Computed values

Calculations on ZrTi3Si4 in Pm with GGA-PBEsol yield a unit-cell parameter a of 5.055 Å, a b-axis length of 3.660 Å, a c-axis lattice parameter of 6.595 Å and a lattice angle β of the conventional cell of 90.66 °.

With GGA-PBE, we obtain for a Si-on-As substitution in Ga4P3As in R-3m (substituted fraction x = 1/4) a unit-cell parameter a of 7.841 Å, a c-axis lattice parameter of 19.52 Å, an average nearest-neighbor distance at the 4-coordinate dopant site of 2.386 Å and a ΔV_atom/V_atom of -0.451 %.